We ran ωB97M-V//r2SCAN+rVV10 on the reaction O-H* + W(NtBu)2(NMe2)2 → O-W(NtBu)2(NMe2)* + HNMe2 (first ligand exchange) on low-cristobalite SiO2(101) with 4.9 single silanol groups per square nanometre (in-plane supercell area 1.63 nm²) (remark: not checked against measurements) and found that its adsorption energy before reaction (negative if bound) is -1.17 eV, its reaction energy (from the separated reactants to the separated products) is -1.15 eV, its reaction energy (from the separated reactants to the separated products, at the best site found) is -1.35 eV, its reaction energy (from the separated reactants to the adsorbed products, before desorption) is -1.80 eV and its desorption energy of the gaseous product is 0.66 eV. When the reaction Si2H6(g) + H* → Si2H5* + H2(g) (exchange with a surface group; the molecule's Si atom gives one of its own H atoms to the leaving group, and takes the surface's) at a surface Si atom on H-covered Si(001)-2×1 (2.36 nm² cell) is calculated with ωB97M-V//r2SCAN+rVV10 (remark: not checked against measurements), the adsorption energy before reaction (negative if bound) is -0.49 eV, the reaction energy (from the separated reactants to the separated products) is -0.29 eV, the reaction energy (from the separated reactants to the adsorbed products, before desorption) is -0.37 eV and the desorption energy of the gaseous product is 0.08 eV. We ran RPBE//r2SCAN+rVV10 on the reaction Si2H6(g) → Si2H5* + H* (dissociative adsorption) at the two atoms of one dimer (bare Ge and bare Ge) on clean Si(001)-2×1 (2.36 nm² cell) (remark: not checked against measurements) and found that its adsorption energy before reaction (negative if bound) is 0.15 eV and its reaction energy (from the separated reactants to the product) is -0.89 eV.